## La<sub>3</sub>CoGa<sub>3</sub>Sn<sub>2</sub> (space group #189), (10-10) slab, 19.2 Å film
GAM results
electronic DOS in a window of about ±0.2 eV centered on the Fermi energy: 0.708 states/eV per atom

## PdNiSn (space group P-62m), (10-10) surface, 18.4 Å film
GGA-PBEsol results
electronic DOS in a window of about ±0.2 eV centered on the Fermi energy: 0.426 states/eV per atom